With a symmetry test for piezoelectricity, we obtain for GdFeO3 (Pnma) a maximum electromechanical coupling coefficient k_t² of 0.0 %, a maximum longitudinal piezoelectric strain coefficient of 0.0 pC/N, a magnitude of d33 along [001] of 0.0 pC/N, a maximum longitudinal piezoelectric constant e33 of 0.00 C/m2, a maximum effective transverse piezoelectric coefficient e31,f of 0.00 C/m2 and a maximum longitudinal piezoelectric voltage coefficient of 0.0 mV m/N.

Calculations on CrFe2B12 (Pnnm) with r2SCAN yield a bulk modulus B0 of 276 GPa.

Calculations on SnO2 (Pbcn) with HSE06 yield a theoretical direct band gap of 3.08 eV, a crystallographic density Dx of 6.99 g/cm^3 and a decomposition energy (negative if stable) of 12 meV/atom. As measured, SnO2 (phase not stated) has a density of 6950 kg/m³ (tetragonal). As measured, SnO2 (rutile, P42/mnm) has a band gap of 3.6 eV (direct, low temperature).

Calculations on NaCd2AlTe4 (Pmn21) with at 0 K, r2SCAN+rVV10 yield a maximum clamped Pockels coefficient r^S of 5.04 pm/V, a clamped n³r along the optimal direction of 77.6 pm/V and a maximum ratio of clamped n³r to the dielectric constant in the field direction of 8.58 pm/V.

With a learned potential, on a structure that the potential relaxed and DFT didn't, we obtain for Ba3IrB (P4/nmm) a mean atomic volume of the structure optimised with a machine-learned potential and not with DFT of 36.90 Å3/atom, a MLIP formation energy (MLIP-relaxed structure, no DFT relaxation) of -0.187 eV atom⁻¹ and a MLP-predicted formation energy with respect to competing phases for a structure relaxed by the MLP only, without DFT of 66 meV/atom.

With PBEsol, we obtain for a (10-11)-oriented RuRh3 surface (R-3m) a surface energy per unit area of 2.83 J/m².

Calculations on InCl (Cmcm) with r2SCAN yield a shear modulus G of 7 GPa and a modulus of elasticity in tension of 19 GPa.

With r2SCAN, we obtain for RbTlNb2Mo2O12 (R3m) a ΔEf of -2.26 eV atom⁻¹.

Calculations on Li3InBi2 (I-42d) with r2SCAN+rVV10 yield a volume per atom of 25.6 Å3/atom.

Calculations on TaZn2Al (P4/mmm) (spin-orbit: if heavy) with the Boltzmann equation for a metal (r2SCAN, scaled by Ziman's formula, with PBEsol's spin-orbit correction) yield a phonon-limited electrical resistivity at 77 K from the Ziman formula of 0.95 μΩ-cm.

Calculations on PrNiPbH2 (P63/mmc) with r2SCAN, harmonic yield a highest lattice vibrational frequency from the r2SCAN meta-GGA of 1526 cm-1, an ω_min at cell-doubling q-points (r2SCAN, negative if imaginary) of 45 cm-1, a ratio of upper to lower edge energy of the lowest-energy phonon gap with the r2SCAN meta-GGA (taken as 1 if gapless) of 1.34, a square root of the one-axis MSD of nickel atoms at 0 K calculated with the r²SCAN functional of 0.0446 Å, a mean vibration frequency of nickel atoms with the r²SCAN meta-GGA of 178 cm-1 and a ⟨F⟩_Ni (r²SCAN) of 166 N/m.

Calculations on Na2MoO4 (Fd-3m) (temperature: 300, mass of: Na, mass: 107.9) with Boltzmann equation in PET-MAD, on a structure that the potential relaxed and DFT didn't, with Na's mass set to 107.9 yield an average κL at 300 K (MLIP, BTE, one element's mass modified) of 2.51 W/mK, a κL along the highest-κL direction with one element's mass modified (BTE, MLIP, 300 K) of 2.51 W/mK, a lattice thermal conductivity along the least conductive direction at 300 K (BTE, machine-learned potential, atomic mass of one element changed) of 2.51 W/mK, a ratio of maximum to minimum directional lattice thermal conductivity at 300 K from the Boltzmann transport equation with a machine learning potential and a modified atomic mass for one element of 1.00, an average isotopically pure lattice thermal conductivity at 300 K (BTE, machine-learning potential, atomic mass of one element changed) of 2.63 W/mK and a mean relative phonon linewidth at 300 K (BTE, machine-learning potential, one element's mass changed) of 4.08 %.

Calculations on Cs2K4Pd3C6 (C2221) with r2SCAN yield a volume per atom of 25.9 Å3/atom.

Calculations on murdochite-type Mg6MnO8 with r2SCAN+U yield a bulk modulus B0 of 152 GPa.

With r2SCAN, we obtain for YAlC (Cmcm) a lowest principal resistivity ρ_min at 300 K (phonon scattering only) of 14.18 μΩ-cm.

Calculations on ZrO(SeO3) (P212121) with r2SCAN+D4 yield a volume per atom of 15.0 Å3/atom.